crystal, space group, method, result
HfNi₄Zn₂Ge, "P4/mmm, No. 123", optB88-vdW, volume 13 Å³/atom
Sn₅SiGe₆, "P3m1, No. 156", PET-OMAD-S (machine-learned potential), polycrystalline shear modulus in the Voigt-Reuss-Hill approximation 25.87 GPa; Hill Young's modulus E_H 66.62 GPa; C11 90.88 GPa; C12 34.96 GPa; C13 29.69 GPa; C33 99.62 GPa